{"formula": "AuAg14Bi", "sg": "Amm2, No. 38", "case": "V_Ag^{×} defect (site 1 of 7), 32-site supercell, all Δμ = 0 relative to the elemental phases", "xc": "PET-OMAD-S (machine-learned potential)", "energy of formation [eV]": 1.0}
{"formula": "SrMg6Zn4", "sg": "P-6m2, No. 187", "xc": "DFT (r2SCAN)", "remark": "doubtful", "DOS within ~0.4 eV of E_F [states/eV per atom]": 0.340}
{"formula": "SrRhPdP2", "sg": "I-4m2, No. 119", "case": "In_Pd defect, site fraction 1/5", "xc": "r²SCAN+SOC", "remark": "doubtful: it includes the strain energy of another functional's geometry", "substitutional energy [eV]": 1.8}
{"formula": "V2Pt2S3Se5", "sg": "P1", "case": "Sb substituting for V (next to 3 S and 3 Se), 1 in 4", "xc": "hybrid DFT (HSE06)", "calculated largest energy gap near the Fermi level [eV]": 0.500, "calculated energy gap between occupied and unoccupied states [eV]": 0.500, "total spin magnetic moment of the cell [Bohr magnetons]": 4, "maximum spin magnetic moment on a single atom [Bohr magnetons]": 1.860}